Calculated properties

- clean β-Mo2N-structure W2N(001), tetragonal phase, ordered monolayer of the thiol C10H5F17S (R-SH → RS* + ½ H2, R = 1H,1H,2H,2H-perfluorodecyl): rev-vdW-DF2 (remark: not checked against measurements; the uncoated surface has a lower, rebuilt form; a small difference, which magnifies errors) reaction energy per added molecule (on going from 2.18 to 2.73 per nm², negative if favourable) -3.0 eV, reaction energy per added molecule (on going from 2.73 to 3.64 per nm², negative if favourable) -2.7 eV
- wurtzite GaN in #186, pair made of N-site As and a Be interstitial, charge +2, Cs symmetry, local vibrational mode: the 7th highest of 7, mostly of atoms other than the defect's Be, in a phonon gap: DFT (r2SCAN) share of the mode's kinetic energy (on a nearby As) 0.47, share of the mode's kinetic energy (on a Ga 2.59 Å from the defect's Be, the higher in share of 2 such) 0.26, share of the mode's kinetic energy (on a Ga 2.59 Å from the defect's Be, the lower in share of 2 such) 0.16
- MoSi2 in #139, V_Si–B complex: PBEsol on rescaled r²SCAN geometries (remark: not checked against measurements) log10 of the vacancies per host atom needed to trap half of the B (100 °C) -40.9, log10 of the vacancies per host atom needed to trap half of the B (400 °C) -23.1, log10 of the vacancies per host atom needed to trap half of the B (800 °C) -14.9
- hexagonal BN, N on the B site, spin magnetic moments of 0 and 1 μB in charge states +2 and +1, respectively: hybrid DFT (HSE06) (remark: such barriers missed their lab check, and real ones can be far lower) classical capture barrier from the configuration-coordinate curves (hole capture at charge +1) 0.03 eV, Marcus capture barrier (hole capture at charge +1) 0.03 eV
- amorphous indium gallium oxide with an atomic In:Ga ratio of 2:1, O atom (bonded to 1 In and 2 Ga; 3.32 Å from the defect) at interstitial H (charge -1; as a hydroxyl; nearest metals Ga at 2.6 Å, In at 2.7 Å, In at 2.7 Å, In at 2.8 Å and Ga at 3.0 Å): LAK on r²SCAN geometries (remark: such values missed their lab check; a learned potential made the glass; it may ionize in a larger cell; metals trap two of the electrons, and in HSE06 such forms are almost never as stable as charge +1) quadrupole coupling C_Q of ¹⁷O 5.74 MHz
- loss of one H atom from adsorbed (CH3)2NNH2 to the Mo(110) surface, leaving CH3N(CH2)NH2* and H*, at a bromine precoverage of 5.3 atoms per nm², A = 1.12 nm²: optB88-vdW//rev-vdW-DF2 (remark: the same calculation in rev-vdW-DF2 missed its lab check on clean surfaces' barriers; any barrier to entering the layer is left out) energy of the transition state relative to the gas-phase reactant -0.59 eV
- the aqueous cleavage of the Ge-Ge bond of GeH2(OH)-GeH3 (a cluster model of germanium) by HF2⁻ with NH4⁺, 3 further explicit waters, etchant at 1 mol/L, its parts already together, direct path with no adduct: PBE0-D3(BJ)/SMD//B3LYP-D4 (remark: this method missed its lab check) Gibbs energy of the reactant complex relative to the separated reactants (25 °C) 19.3 kJ/mol, Gibbs energy of the first transition state relative to the separated reactants (Ge-F forms, Ge-Ge breaks and 2 H transfers, 25 °C) 130.9 kJ/mol, Gibbs energy of the intermediate relative to the separated reactants (with the bond broken and a new group on the center, 25 °C) 119.8 kJ/mol, Gibbs energy of the second transition state relative to the separated reactants (H transfer, 25 °C) 119.2 kJ/mol, Gibbs energy of the product complex relative to the separated reactants (25 °C) 14.5 kJ/mol
- clean (100) facet of MgO, etch step COF2(g) → COF (on 1 Mg and 1 O) + F (on 2 Mg), with the surface's Mg-O parted (COF2 breaking its C-F bond), in-plane cell area of 1.41 nm²: RPBE//r²SCAN+rVV10 (remark: not checked against measurements; a lower path may exist; the path starts from an adduct; the product is barely a minimum; the saddle covers only a later part of the step; the saddle covers only part of the step; the saddle may be that of another motion) reverse barrier 0.02 eV
- O-site vacancy in the amorphous phase of SnO2, averaged over sites: DFT (r2SCAN) (remark: a learned potential made the glass; not checked against measurements; the RPA puts such levels lower in energy; some of its traps are shallow in r2SCAN, and may ionise in a larger cell; at some sites another trap is over 1 eV lower) transition level below conduction band (+2/0) -0.88 eV, transition level below conduction band (+2/0, after any downhill hop at each charge) -1.01 eV, transition level below conduction band (+2/0, with both charges kept at one site) -0.59 eV
- gaseous BH2(OH), name: hydroxyborane: binary-encounter-Bethe (BEB) theory on G0W0 levels//ωB97X-D3(BJ) (remark: not checked against measurements) electron-impact ionization rate coefficient (Maxwellian electrons, kT = 2 eV) 4e-17 m³/s, electron-impact ionization rate coefficient (Maxwellian electrons, kT = 3 eV) 4.8e-16 m³/s, electron-impact ionization rate coefficient (Maxwellian electrons, kT = 5 eV) 4.1e-15 m³/s, electron-impact ionization rate coefficient (Maxwellian electrons, kT = 10 eV) 2.6e-14 m³/s
- O-deficient site (V_O) with added N close to the a-HfO2/a-In2O3 interface, z = 0.0 Å into amorphous HfO2, with z = 0 at interface 1: HISS (remark: one site in one model; the defect moves or rebonds away from this site; includes a wider rearrangement of the stack; its depth differs with its charge; the same calculation in HSE06 missed its lab check) transition level above valence band of amorphous In2O3 (+5/+4) 1.61 eV
- amorphous In-Ga-Zn oxide (In:Ga:Zn = 1:2:1), Zn atom (bonded to 4 O; 2.95 Å from the defect) at an O vacancy holding one H (charge +1; as H on metal; the missing O was bonded to 1 In and 2 Ga; nearest metals Ga at 1.8 Å, In at 2.3 Å, Zn at 2.8 Å, Zn at 2.8 Å and Zn at 3.1 Å): DFT (r2SCAN) (remark: such values missed their lab check; a learned potential made the glass) quadrupole coupling C_Q of ⁶⁷Zn 18.0 MHz, field-gradient asymmetry η 0.78
- Ge(100)(2×1) with 0.5 ML OH and 0.5 ML H paired on each dimer, with OH confined to one side of the row, surface Ge atom (bonded to O and 2 Ge, and to F of the adsorbate; 1.5 Å below the adsorbate-free surface's top heavy atom) beside reacted NF3 (split into F2N (on Ge) and F (on Ge)), adsorbate coverage of 0.78 per nm²: r²SCAN ΔSCF on r²SCAN+rVV10 geometries (remark: a 3p hole stands in for the 3d one; other products may be lower) core-level Ge 3d5/2 binding energy (from the vacuum level of the adsorbate-free surface, calibrated to one measured line) 34.94 eV, core-level Ge 3d5/2 binding-energy shift (relative to the substrate's own line) 1.10 eV, initial-state part of the Ge 3d5/2 shift (relative to the substrate's own line) 0.53 eV, final-state (screening) part of the Ge 3d5/2 shift (relative to the substrate's own line) 0.57 eV
- gallium dangling bond back-bonded to three nitrogen atoms near the interface of SiO2 on polar Al0.25Ga0.75N faces, 0.6 Å into the Al0.25Ga0.75N from interface 1, the metal face, (0001), of Al0.25Ga0.75N against SiO2, total charge 0, reaction: Ga-F + H2O → Ga-OH + HF: r²SCAN+rVV10 + transition-state theory with a kT/h prefactor (remark: one path at one site in one model; not checked against measurements) log10 of the zero-point-corrected forward rate per second (at 125 °C) -1.4, log10 of the zero-point-corrected forward rate per second (at 400 °C) 4.7
- (0001) surface of β-Si3N4 bearing 6.0 NH2 and 6.0 NH per square nanometer, band of the bend of NH bonded to Ru and Si (mixed with the bend of CH bonded to two C and Ru; the higher in wavenumber of 2 such; one mode per cell) at the reacting site after the step N-H* + Ru(EtCp)(dmpd) → N-Ru(EtCp)* + Hdmpd (dmpd = 2,4-dimethylpentadienyl), simulation cell of 1.5 nm²: rev-vdW-DF2 (remark: such values missed their lab check in r2SCAN+rVV10; the product may have lower forms) harmonic wavenumber 1005 cm-1
- theta-Al2O3 in #12, pair made of O-site F and O-site N, charge +1, spin 1/2, on the O site with 3 Al at a mean 1.83 Å and the O site with 3 Al at a mean 1.79 Å, about C1 symmetry, nucleus: O with 3 Al at 1.76 to 1.90 Å, 2.62 Å from the atom with the most spin: r²SCAN on HSE06 geometries quadrupole coupling eQVzz/h of ¹⁷O 2.74 MHz, net spin on the atom (in its Voronoi cell) 0.063 electrons
- reaction NH* → H* + N* on Al/Co-terminated CoAl(110) precovered with 14.3 Al per nm², A = 0.91 nm²: harmonic transition-state theory on rev-vdW-DF2 (remark: this method missed its lab check on clean surfaces' barriers) log10 of the forward rate constant in s⁻¹ (200 °C) -3.2, log10 of the forward rate constant in s⁻¹ (300 °C) -0.3, log10 of the forward rate constant in s⁻¹ (400 °C) 1.8
- cleavage of chlorine from surface-bound Ti(CH3)Cl3, with Ti(CH3)Cl2 and Cl both staying adsorbed, on Al3Ti(110) terminated by aluminum: harmonic transition-state theory on RPBE//rev-vdW-DF2 log10 of the forward rate constant in s⁻¹ (200 °C) 9.4, log10 of the forward rate constant in s⁻¹ (300 °C) 10.2, log10 of the forward rate constant in s⁻¹ (400 °C) 10.7, log10 of the backward rate constant in s⁻¹ (300 °C, per site at unit coverages) 11.3, log10 of the reaction probability per collision from the gas (300 °C) -1.1
- addition channel of the gas-phase RuOF4 + HBr reaction leading to Ru(OH)BrF4: PW6B95-D3(BJ)//ωB97X-D3(BJ) (remark: not checked against measurements; spin-contaminated; part of the path wasn't followed, so the barrier may be higher; a far lower saddle may exist) activation enthalpy at 298 K (from separated reactants, triplet path) 108.6 kJ/mol
- clean Ag(111), reaction Ti(NMe2)4 → Ti(NMe2)3* + NMe2* (dissociative adsorption), surface supercell of 1.15 nm²: RPBE//r²SCAN+rVV10 (remark: not checked against measurements) adsorption energy before reaction (negative if bound) 1.56 eV, reaction energy (from the separated reactants to the product) 2.49 eV
- O-substituted AlAs (F-43m, As-site dopant fraction 6.25%, dopant concentration 1.4×10²¹ cm⁻³), neutral dopant in a 3m configuration, repeated periodically, cell clamped at the dopant-free r2SCAN lattice, SO coupling ignored: HSE06 on r²SCAN geometries (remark: not checked against measurements) calculated mean energy of the majority-spin impurity band in the gap (above the valence band edge) 1.09 eV, calculated bottom of the majority-spin impurity band in the gap (above the valence band edge) 0.65 eV, calculated top of the majority-spin impurity band in the gap (above the valence band edge) 1.17 eV, filling of the majority-spin impurity band in the gap 100 %, share on O of the majority-spin impurity band in the gap 12 %, share on O's neighbors of the majority-spin impurity band in the gap 36 %
- initially bare TiN(100), after 11.2 exchanges per nm² of N for 2 O, one impact of a neutral 25 eV Ar atom, incident along the normal, aimed at a point 0.1 Å from the highest Ti atom, on a line that passes 0.10 Å from Ti at the top and 1.69 Å from O 0.4 Å above the top, slab at 0 K, depths below the host's highest atom, negative above it: r²SCAN molecular dynamics (remark: one trajectory, not a mean) kinetic energy of the projectile (at 1.2 fs) 25.02 eV, kinetic energy of the projectile (at 7.1 fs) 25.02 eV, kinetic energy of the projectile (at 13 fs) 24.98 eV, kinetic energy of the projectile (at 18.9 fs) 24.18 eV, kinetic energy of the projectile (at 26.2 fs) 13.25 eV, kinetic energy of the projectile (at 28.8 fs) 5.23 eV
- amorphous indium zinc oxide with an atomic In:Zn ratio of 1:5, O atom (bonded to 4 Zn; 3.87 Å from the defect) at interstitial H (charge -1; as a hydroxyl; nearest metals Zn at 2.2 Å, Zn at 2.3 Å, Zn at 2.4 Å, Zn at 2.4 Å and Zn at 2.5 Å): DFT (r2SCAN) (remark: such values missed their lab check; a learned potential made the glass; metals trap two of the electrons, and in HSE06 such forms are almost never as stable as charge +1; includes a lasting rearrangement of the glass) quadrupole coupling C_Q of ¹⁷O 1.40 MHz, field-gradient asymmetry η 0.86
- anatase TiO2 supercell of 16 formula units with 1 Zn substituting for Ti and 2 F for O, most stable ordering identified (P-4m2), optimized at zero stress, undistorted anatase axes labeled so that a ≤ b: PBEsol on r²SCAN+rVV10 geometries (remark: not checked against measurements) mean Born effective charge of O along a -3.07 e, mean Born effective charge of O along b -3.07 e, mean Born effective charge of O along c -2.85 e, mean Born effective charge of F along a -2.18 e, mean Born effective charge of F along b -2.18 e, mean Born effective charge of F along c -1.10 e